Calculated properties

We ran r2SCAN+rVV10 on lithium tantalate (11$\bar{2}$0) with a titanium nitride (001) overlayer and found that its spacing is 1.91 Å.

We ran r2SCAN+rVV10 with HSE06 band edges on tetragonal zinc diphosphide (001) covered by orthorhombic phosphorus pentoxide (100) and found that its valence offset (film less substrate) is -5.76 eV and its conduction offset (film less substrate) is -0.275 eV.

We ran r2SCAN+rVV10 with HSE06 band edges on cubic bismuth orthosilicate (110) covered by tetragonal zirconia (100) and found that its valence offset (film less substrate) is -1.08 eV and its conduction offset (film less substrate) is -0.221 eV.

We ran r2SCAN+rVV10 on hexagonal cadmium sulfide (10$\bar{1}$0) on cubic calcium sulfide (100) and found that its work of separation is 0.518 J/m², its shortest distance across is 2.68 Å and its interface dipole is 1.76 eV.